Within r2SCAN+rVV10, perovskite SrTiO3 with 1 Ti replaced by Hf in a supercell of 4 formula units ((001)-oriented film under 0% biaxial strain, space group P1) (remark: not checked against measurements; for one orientation of the dopants) is found to have a mean bond distance around Sr of 2.742 Å, a minimum first-shell bond length R_min of Sr of 2.553 Å, an effective coordination number (ECN) of strontium of 10.7, a maximum displacement of strontium atoms from their ideal sites of 0.11 Å, a mean bond distance around Hf of 2.057 Å and a minimum first-shell bond length R_min of Hf of 2.044 Å.

Within r2SCAN+rVV10, Ruddlesden-Popper-type Sr3Ti2O7 with lead substituting for 1 of the strontium atoms in 2 formula units (SG P1, stress = 0) (remark: not checked against measurements) is found to have a mean bond distance around Sr of 2.699 Å, a minimum first-shell bond length R_min of Sr of 2.490 Å, an effective coordination number (ECN) of strontium of 10.0, a maximum displacement of strontium atoms from their ideal sites of 0.05 Å, a mean bond distance around Pb of 2.607 Å and a minimum first-shell bond length R_min of Pb of 2.433 Å.

SrZrO3 (perovskite) ((001)-oriented film under -2% biaxial strain, space group P21/m) was studied in r2SCAN+rVV10 (remark: not checked against measurements), where its mean bond distance around Sr equals 2.634 Å, its minimum first-shell bond length R_min of Sr equals 2.460 Å, its effective coordination number (ECN) of strontium equals 7.6, its maximum displacement of strontium atoms from their ideal sites equals 0.18 Å, its mean bond distance around Zr equals 2.083 Å and its minimum first-shell bond length R_min of Zr equals 2.065 Å.

a perovskite SrTiO3 supercell of 4 formula units with 1 Ti replaced by Ca and 1 O removed (stress-free Cm structure, most stable atomic arrangement found) was studied in r2SCAN+rVV10 (remark: not checked against measurements; the perovskite cell is partly reconstructed), where its mean bond distance around Sr equals 2.664 Å, its minimum first-shell bond length R_min of Sr equals 2.524 Å, its effective coordination number (ECN) of strontium equals 8.7, its maximum displacement of strontium atoms from their ideal sites equals 0.45 Å, its mean bond distance around Ti equals 1.901 Å and its minimum first-shell bond length R_min of Ti equals 1.784 Å.

Within r2SCAN+rVV10, the Ruddlesden-Popper form of Sr4Ti3O10 ((001)-oriented film under +0.5% biaxial strain, space group I4/mmm) (remark: not checked against measurements) is found to have a mean bond distance around Sr of 2.710 Å, a minimum first-shell bond length R_min of Sr of 2.470 Å, an effective coordination number (ECN) of strontium of 10.3, a maximum displacement of strontium atoms from their ideal sites of 0.02 Å, a mean bond distance around Ti of 1.955 Å and a minimum first-shell bond length R_min of Ti of 1.939 Å.

the Ruddlesden-Popper form of Sr5Ti4O13 ((001) film clamped to the lattice of SrVO3, space group Ccce) was studied in r2SCAN+rVV10 (remark: not checked against measurements), where its mean bond distance around Sr equals 2.680 Å, its minimum first-shell bond length R_min of Sr equals 2.492 Å, its effective coordination number (ECN) of strontium equals 10.3, its maximum displacement of strontium atoms from their ideal sites equals 0.04 Å, its mean bond distance around Ti equals 1.937 Å and its minimum first-shell bond length R_min of Ti equals 1.912 Å.

perovskite SrTiO3 with 3 La for Sr and 3 Al for Ti in 8 formula units (one quasi-random cell, stress-free, space group P1) was studied in r2SCAN+rVV10 (remark: not checked against measurements), where its mean bond distance around Sr equals 2.704 Å, its minimum first-shell bond length R_min of Sr equals 2.573 Å, its effective coordination number (ECN) of strontium equals 11.1, its maximum displacement of strontium atoms from their ideal sites equals 0.13 Å, its mean bond distance around La equals 2.647 Å and its minimum first-shell bond length R_min of La equals 2.515 Å.

perovskite SrTiO3 ((001) film at -2% biaxial strain, space group I4cm) was studied in r2SCAN+rVV10 (remark: not checked against measurements), where its mean bond distance around Sr equals 2.701 Å, its minimum first-shell bond length R_min of Sr equals 2.558 Å, its effective coordination number (ECN) of strontium equals 11.0, its maximum displacement of strontium atoms from their ideal sites equals 0.07 Å, its mean bond distance around Ti equals 1.933 Å and its minimum first-shell bond length R_min of Ti equals 1.879 Å.

Within r2SCAN+rVV10, perovskite SrTiO3 with 1 Zn for Ti and 1 O vacancy in 8 formula units (lowest arrangement found, stress-free, space group P1) (remark: not checked against measurements; its symmetry isn't settled) is found to have a mean bond distance around Sr of 2.741 Å, a minimum first-shell bond length R_min of Sr of 2.612 Å, an effective coordination number (ECN) of strontium of 11.2, a maximum displacement of strontium atoms from their ideal sites of 0.08 Å, a mean bond distance around Ti of 1.939 Å and a minimum first-shell bond length R_min of Ti of 1.743 Å.

perovskite SrHfO3 with 1 Hf substituting for Sr and 1 Sr vacancy per 8 formula units (lowest-energy config. found, stress = 0, s.g. Pmm2) was studied in r2SCAN+rVV10 (remark: not checked against measurements), where its mean bond distance around Sr equals 2.643 Å, its minimum first-shell bond length R_min of Sr equals 2.391 Å, its effective coordination number (ECN) of strontium equals 8.1, its maximum displacement of strontium atoms from their ideal sites equals 0.18 Å, its mean bond distance around Hf equals 2.084 Å and its minimum first-shell bond length R_min of Hf equals 1.997 Å.

SrSnO3 (perovskite) ((111)-oriented film under -2% biaxial strain, space group P21/c) was studied in r2SCAN+rVV10 (remark: not checked against measurements), where its mean bond distance around Sr equals 2.637 Å, its minimum first-shell bond length R_min of Sr equals 2.474 Å, its effective coordination number (ECN) of strontium equals 8.2, its maximum displacement of strontium atoms from their ideal sites equals 0.19 Å, its mean bond distance around Sn equals 2.042 Å and its minimum first-shell bond length R_min of Sn equals 2.036 Å.

Within r2SCAN+rVV10, the Ruddlesden-Popper form of Sr5Ti4O13 ((001) film clamped to the lattice of SrMoO3, space group Cmc21) (remark: not checked against measurements) is found to have a mean bond distance around Sr of 2.722 Å, a minimum first-shell bond length R_min of Sr of 2.461 Å, an effective coordination number (ECN) of strontium of 10.3, a maximum displacement of strontium atoms from their ideal sites of 0.11 Å, a mean bond distance around Ti of 1.952 Å and a minimum first-shell bond length R_min of Ti of 1.884 Å.

a (111) superlattice composed of the perovskites SrTiO3 and SrZrO3 (P21/c symmetry, alternating blocks of 1 and 3 cation planes, mechanically free) was studied in r2SCAN+rVV10 (remark: not checked against measurements), where its mean bond distance around Sr equals 2.694 Å, its minimum first-shell bond length R_min of Sr equals 2.517 Å, its effective coordination number (ECN) of strontium equals 8.6, its maximum displacement of strontium atoms from their ideal sites equals 0.18 Å, its mean bond distance around Ti equals 1.978 Å and its minimum first-shell bond length R_min of Ti equals 1.963 Å.

Within r2SCAN+rVV10, SrTiO3 (perovskite) (pseudomorphic (111) film on SrNbO3, Cc symmetry) (remark: not checked against measurements) is found to have a mean bond distance around Sr of 2.771 Å, a minimum first-shell bond length R_min of Sr of 2.638 Å, an effective coordination number (ECN) of strontium of 11.2, a maximum displacement of strontium atoms from their ideal sites of 0.15 Å, a mean bond distance around Ti of 1.950 Å and a minimum first-shell bond length R_min of Ti of 1.864 Å.

Ruddlesden-Popper Sr4Ti3O10 with 2 Al for Ti and 1 O vacancy in 2 formula units (lowest arrangement found, stress-free, space group Amm2) was studied in r2SCAN+rVV10 (remark: not checked against measurements), where its mean bond distance around Sr equals 2.683 Å, its minimum first-shell bond length R_min of Sr equals 2.403 Å, its effective coordination number (ECN) of strontium equals 9.9, its maximum displacement of strontium atoms from their ideal sites equals 0.06 Å, its mean bond distance around Ti equals 1.951 Å and its minimum first-shell bond length R_min of Ti equals 1.901 Å.

Within r2SCAN+rVV10, the Ruddlesden-Popper form of Sr2TiO4 ((001)-oriented film under -2% biaxial strain, space group I4/mmm) (remark: not checked against measurements) is found to have a mean bond distance around Sr of 2.646 Å, a minimum first-shell bond length R_min of Sr of 2.484 Å, an effective coordination number (ECN) of strontium of 8.8, a maximum displacement of strontium atoms from their ideal sites of 0.05 Å, a mean bond distance around Ti of 1.928 Å and a minimum first-shell bond length R_min of Ti of 1.899 Å.

Within r2SCAN+rVV10, SrHfO3 perovskite containing 1 hafnium vacancy and 2 oxygen vacancies per 8 formula units (lowest-energy configuration found, zero stress, space group P1) (remark: not checked against measurements) is found to have a mean bond distance around Sr of 2.651 Å, a minimum first-shell bond length R_min of Sr of 2.428 Å, an effective coordination number (ECN) of strontium of 7.2, a maximum displacement of strontium atoms from their ideal sites of 0.75 Å, a mean bond distance around Hf of 2.057 Å and a minimum first-shell bond length R_min of Hf of 1.878 Å.

perovskite SrTiO3 with 1 Sr replaced by La and 1 Ti by Al in a supercell of 4 formula units (most energetically favorable configuration examined, (111) film epitaxially constrained to the SrRuO3 lattice, symmetry P1) was studied in r2SCAN+rVV10 (remark: not checked against measurements; for one orientation of the dopants), where its mean bond distance around Sr equals 2.727 Å, its minimum first-shell bond length R_min of Sr equals 2.589 Å, its effective coordination number (ECN) of strontium equals 11.3, its maximum displacement of strontium atoms from their ideal sites equals 0.07 Å, its mean bond distance around La equals 2.676 Å and its minimum first-shell bond length R_min of La equals 2.562 Å.

Within r2SCAN+rVV10, perovskite SrTiO3 with 1 Sr replaced by Zn in a supercell of 8 formula units (stress-free, space group Amm2) (remark: not checked against measurements) is found to have a mean bond distance around Sr of 2.696 Å, a minimum first-shell bond length R_min of Sr of 2.466 Å, an effective coordination number (ECN) of strontium of 10.6, a maximum displacement of strontium atoms from their ideal sites of 0.19 Å, a mean bond distance around Zn of 2.096 Å and a minimum first-shell bond length R_min of Zn of 2.083 Å.

SrCeO3 (perovskite) (unstressed Pnma phase) was studied in r2SCAN+rVV10 (remark: not checked against measurements), where its mean bond distance around Sr equals 2.608 Å, its minimum first-shell bond length R_min of Sr equals 2.490 Å, its effective coordination number (ECN) of strontium equals 6.2, its maximum displacement of strontium atoms from their ideal sites equals 0.31 Å, its mean bond distance around Ce equals 2.251 Å and its minimum first-shell bond length R_min of Ce equals 2.238 Å.

a perovskite SrTiO3 supercell of 4 formula units with 1 Ti replaced by Mg and 1 O removed (Pm-symmetry configuration, lowest in energy of those found, stress σ = 0) was studied in r2SCAN+rVV10 (remark: not checked against measurements), where its mean bond distance around Sr equals 2.709 Å, its minimum first-shell bond length R_min of Sr equals 2.459 Å, its effective coordination number (ECN) of strontium equals 9.9, its maximum displacement of strontium atoms from their ideal sites equals 0.18 Å, its mean bond distance around Ti equals 1.926 Å and its minimum first-shell bond length R_min of Ti equals 1.750 Å.

perovskite SrTiO3 with 5 Ba for Sr in 8 formula units (one quasi-random cell, stress-free, space group Cm) was studied in r2SCAN+rVV10 (remark: not checked against measurements), where its mean bond distance around Sr equals 2.763 Å, its minimum first-shell bond length R_min of Sr equals 2.676 Å, its effective coordination number (ECN) of strontium equals 11.8, its maximum displacement of strontium atoms from their ideal sites equals 0.11 Å, its mean bond distance around Ba equals 2.819 Å and its minimum first-shell bond length R_min of Ba equals 2.748 Å.

Within r2SCAN+rVV10, perovskite SrTiO3 with 1 Hf for Ti in 4 formula units ((001) film clamped to the lattice of LaNiO3, space group P4) (remark: not checked against measurements; for one orientation of the dopants) is found to have a mean bond distance around Sr of 2.673 Å, a minimum first-shell bond length R_min of Sr of 2.515 Å, an effective coordination number (ECN) of strontium of 10.1, a maximum displacement of strontium atoms from their ideal sites of 0.12 Å, a mean bond distance around Hf of 2.042 Å and a minimum first-shell bond length R_min of Hf of 2.020 Å.

a perovskite SrTiO3 supercell of 4 formula units with 1 Ti replaced by W and 1 Sr removed (lowest-energy configuration found, zero stress, space group P1) was studied in r2SCAN+rVV10 (remark: not checked against measurements), where its mean bond distance around Sr equals 2.700 Å, its minimum first-shell bond length R_min of Sr equals 2.553 Å, its effective coordination number (ECN) of strontium equals 11.1, its maximum displacement of strontium atoms from their ideal sites equals 0.24 Å, its mean bond distance around Ti equals 1.938 Å and its minimum first-shell bond length R_min of Ti equals 1.812 Å.

perovskite SrTiO3 with 1 Ti replaced by Zr in a supercell of 8 formula units (stress-free, space group R3) was studied in r2SCAN+rVV10 (remark: not checked against measurements), where its mean bond distance around Sr equals 2.728 Å, its minimum first-shell bond length R_min of Sr equals 2.552 Å, its effective coordination number (ECN) of strontium equals 10.8, its maximum displacement of strontium atoms from their ideal sites equals 0.12 Å, its mean bond distance around Ti equals 1.948 Å and its minimum first-shell bond length R_min of Ti equals 1.878 Å.

SrTiO3 perovskite (1 Y replacing Ti, 1 H interstitial, 4-f.u. cell) (lowest-energy configuration found, zero stress, space group P1) was studied in r2SCAN+rVV10 (remark: not checked against measurements), where its mean bond distance around Sr equals 2.720 Å, its minimum first-shell bond length R_min of Sr equals 2.525 Å, its effective coordination number (ECN) of strontium equals 9.8, its maximum displacement of strontium atoms from their ideal sites equals 0.33 Å, its mean bond distance around Ti equals 1.932 Å and its minimum first-shell bond length R_min of Ti equals 1.816 Å.

perovskite SrTiO3 with 1 Ti replaced by Mg and 2 Sr by La in a supercell of 4 formula units (lowest-energy configuration found, zero stress, space group P1) was studied in r2SCAN+rVV10 (remark: not checked against measurements), where its mean bond distance around Sr equals 2.714 Å, its minimum first-shell bond length R_min of Sr equals 2.503 Å, its effective coordination number (ECN) of strontium equals 10.0, its maximum displacement of strontium atoms from their ideal sites equals 0.07 Å, its mean bond distance around La equals 2.622 Å and its minimum first-shell bond length R_min of La equals 2.410 Å.

a perovskite SrTiO3 supercell of 8 formula units with 2 Ti replaced by Ta and 1 Sr removed (lowest-energy configuration found, zero stress, space group P2) was studied in r2SCAN+rVV10 (remark: not checked against measurements), where its mean bond distance around Sr equals 2.722 Å, its minimum first-shell bond length R_min of Sr equals 2.594 Å, its effective coordination number (ECN) of strontium equals 11.2, its maximum displacement of strontium atoms from their ideal sites equals 0.19 Å, its mean bond distance around Ta equals 1.974 Å and its minimum first-shell bond length R_min of Ta equals 1.934 Å.

Within r2SCAN+rVV10, perovskite SrTiO3 with 1 Ti replaced by Zr in a supercell of 4 formula units ((111)-oriented film under 0% biaxial strain, space group P1) (remark: not checked against measurements; for one orientation of the dopants) is found to have a mean bond distance around Sr of 2.735 Å, a minimum first-shell bond length R_min of Sr of 2.541 Å, an effective coordination number (ECN) of strontium of 10.6, a maximum displacement of strontium atoms from their ideal sites of 0.12 Å, a mean bond distance around Zr of 2.069 Å and a minimum first-shell bond length R_min of Zr of 2.056 Å.

Within r2SCAN+rVV10, a coherent, periodic multilayer of rock-salt-type SrO and BaO with layers parallel to (110) (P4mm symmetry, alternating blocks of 1 and 1 cation planes, mechanically free) (remark: not checked against measurements) is found to have a mean bond distance around Sr of 2.674 Å, a minimum first-shell bond length R_min of Sr of 2.630 Å, an effective coordination number (ECN) of strontium of 6, a maximum displacement of strontium atoms from their ideal sites of 0.03 Å, a mean bond distance around Ba of 2.676 Å and a minimum first-shell bond length R_min of Ba of 2.669 Å.

perovskite SrTiO3 with 1 Ti replaced by In and 1 O by F in a supercell of 4 formula units (lowest-energy configuration found, zero stress, space group P1) was studied in r2SCAN+rVV10 (remark: not checked against measurements), where its mean bond distance around Sr equals 2.714 Å, its minimum first-shell bond length R_min of Sr equals 2.521 Å, its effective coordination number (ECN) of strontium equals 10.1, its maximum displacement of strontium atoms from their ideal sites equals 0.17 Å, its mean bond distance around Ti equals 1.938 Å and its minimum first-shell bond length R_min of Ti equals 1.807 Å.

Within r2SCAN+rVV10, La/Na co-substituted Sr3Ti2O7 (Ruddlesden-Popper phase, 1 La and 1 Na replacing Sr in 2 f.u.) (lowest-energy configuration found, zero stress, space group P1) (remark: not checked against measurements) is found to have a mean bond distance around Sr of 2.667 Å, a minimum first-shell bond length R_min of Sr of 2.442 Å, an effective coordination number (ECN) of strontium of 9.1, a maximum displacement of strontium atoms from their ideal sites of 0.08 Å, a mean bond distance around La of 2.676 Å and a minimum first-shell bond length R_min of La of 2.543 Å.